Calculated properties

formula; system; functional; remark; result
α-cristobalite SiO2(101) at 4.9 NH2/nm²; "etch step (*O)2SiF2 + H2O(g) → (*O)SiF2(OH) + *OH (H2O breaking the Si-O back bond; once the site has reacted with 1 HF), computational cell spanning 1.63 nm² in the surface plane"; HSE06-D3(BJ)//r2SCAN+rVV10 with a CCSD(T) cluster correction; "r2SCAN+rVV10 missed its lab check on barriers; the surface is metastable, as it has a lower form"; "energy barrier from the adsorbed reactants to the transition state 1.53 eV; E_TS (relative to separated reactants) 1.10 eV; energy barrier for the reverse reaction 0.94 eV"
(100) germanium with a 2×1 dimer reconstruction and every dimer atom singly Cl-terminated; "etch step (*Ge)2GeCl2 + HF(g) → (*Ge)GeCl2F + *GeH (HF breaking the Ge-Ge back bond; once the site has reacted with 1 Cl2), computational cell spanning 1.28 nm² in the surface plane"; HSE06-D3(BJ)//r2SCAN+rVV10; "r2SCAN+rVV10 missed its lab check on barriers; includes the strain of a crowded layer"; "energy barrier from the adsorbed reactants to the transition state 1.11 eV; E_TS (relative to separated reactants) 0.87 eV; energy barrier for the reverse reaction 1.45 eV; overall activation energy (maximum energy increase from any state to any subsequent state) 1.11 eV"
zinc-blende ZnS(110) with 1 ML H2S relative to surface Zn, 1/3 ML of it dissociated into SH and H; reaction S-H* + WF6 → S-WF5* + HF (first ligand exchange), cell cross-section 1.22 nm² parallel to the surface; HSE06-D3(BJ)//r2SCAN+rVV10; "r2SCAN+rVV10 missed its lab check on barriers; the reference surface relaxed to a lower form"; "activation barrier from the adsorbed state 0.96 eV; TS energy vs. separated reactants 0.62 eV; reverse activation barrier measured from the adsorbed final state 1.08 eV; ΔE‡_overall, largest rise from any state to a subsequent one, desorption step included 0.96 eV"
β-Si3N4(0001) with 6.0 NH2 and 6.0 NH per nm²; "etch step (*N)2(*NH)TiF + HF(g) → (*N)2TiF2···*NH2 (HF adding across the Ti-N back bond (to *NH); Ti in place of the reacting Si atom), 1.50 nm² cell"; HSE06-D3(BJ)//r2SCAN+rVV10; r2SCAN+rVV10 missed its lab check on barriers; "energy barrier from the adsorbed reactants to the transition state 0.72 eV; E_TS (relative to separated reactants) 0.03 eV; energy barrier for the reverse reaction 0.89 eV"
adsorbate-free anatase TiO2(001); etch step CF3I(g) → CF3 (on 1 O and 1 Ti) + I (on 1 Ti), with the surface's Ti-O parted (CF3I breaking its C-I bond), simulation cell with a 1.28 nm² cross-section parallel to the surface; r2SCAN+rVV10; "not checked against measurements; the surface is metastable, as it has a lower form"; "intrinsic activation energy (relative to the adsorbed reactant) 1.78 eV; E_TS relative to the separated reactants 0.91 eV; energy barrier for the back reaction 3.62 eV"
Si(110) terminated with one H per outermost Si atom; etch step (*Si)(*SiH)2SiBr + Br(g) → (*SiH)2SiBr2 + *Si• (Br• breaking the Si-Si back bond), simulation cell with a 1.25 nm² cross-section parallel to the surface; HSE06-D3(BJ)//r2SCAN+rVV10 with a ωB97M-V cluster correction; "r2SCAN+rVV10 missed its lab check on barriers; a barrierless path may exist; a lower path may exist; semilocal DFT tends to lower or remove radicals' barriers; the etchant has already bound at the start; the saddle may be that of another motion"; barrier height above an intermediate 0.44 eV
clean (001) surface of silicon with 2×1 periodicity; reaction PH3(g) → PH2* + H* (dissociative adsorption) at neighbouring atoms of two dimers in one row (bare Ge and bare Ge), cell cross-section 2.36 nm² parallel to the surface; HSE06-D3(BJ)//r2SCAN+rVV10; "r2SCAN+rVV10 missed its lab check on barriers; a state with two lone dangling bonds may have a lower, spin-polarized form; the adsorbed state is at another site"; activation barrier from the adsorbed state 0.97 eV
fluorinated α-phase Al2O3(0001) with 10.2 F per square nanometre; "ligand transfer F* + Al(CH3)3 → CH3* + AlF(CH3)2, which hands CH3 to a top Al atom (originally bonded to 2 O and 2 F; already with 1 CH3 in place of as many F), simulation cell with a 1.37 nm² cross-section parallel to the surface"; HSE06-D3(BJ)//r2SCAN+rVV10; "r2SCAN+rVV10 missed its lab check on barriers; a higher saddle may lie on the way; a lower path may exist; the saddle may be that of another motion; the starting surface has a lower form"; "intrinsic activation energy (relative to the adsorbed reactant) 0.88 eV; E_TS relative to the separated reactants -0.51 eV"